crystal & case & theory & remark & infrared intensity (per cell, field normal to the surface) [km/mol] \\
\hline
otherwise clean Si(001)-2×1 & band of the twist of SiH2 bonded to Ge and Si (one mode per cell) at the reacting site before the step SiH2* → SiH* + H* (bridging neighbouring atoms of two dimers in one row (Si and Ge)), 2.4 nm² cell & r2SCAN+rVV10 & not checked against measurements; this method's intensities are noisy on Si and Ge, and weak ones by twofold or more & 0.1 \\
amorphous SiO2 with 4.1 OH per nm² & band of the rock of CH3 bonded to N (mixed with the bend of OH bonded to Si; the 2nd highest in wavenumber of 4 such; one mode per cell) at the reacting site after the step O-H* + O-Hf(C5H5)(NMe2)2* → (O)2Hf(C5H5)(NMe2)* + HNMe2 (earlier: HfCp(NMe2)3 binds at O-H and loses NMe2 as HNMe2), 1.5 nm² cell & PBEsol & not checked against measurements; one small patch, and a learned potential made the glass; the product may have lower forms & 2.6 \\